DFT results

With r2SCANh, we obtain for hcp Cd (space group P6<sub>3</sub>/mmc) an isotropic shear modulus of 29.0 GPa, a polycrystalline Young's modulus E of 73.7 GPa, a Poisson's ratio (polycrystalline average) of 0.269, a single-crystal elastic constant C11 of 128 GPa, a single-crystal elastic constant C12 of 42.0 GPa and a single-crystal elastic constant C13 of 36.9 GPa. In experiments on it, the shear modulus is 24.8 GPa (hcp), the Young's modulus is 51 GPa (hcp, polycrystal), the Poisson's ratio is 0.3 (hexagonal, polycrystal), the C11 is 121 GPa (hexagonal, single crystal, 293 K, ultrasonic), the C12 is 39.5 GPa (hexagonal, single crystal, 300 K) and the C13 is 40.3 GPa (hcp (Mg type), single crystal).

Calculations on GdFe3(BO3)4 (space group R32) with r2SCAN+D3 yield an isotropic shear modulus of 56.5 GPa, a polycrystalline Young's modulus E of 154 GPa, a Poisson's ratio (polycrystalline average) of 0.359, a single-crystal elastic constant C11 of 335 GPa, a single-crystal elastic constant C12 of 192 GPa and a single-crystal elastic constant C13 of 112 GPa.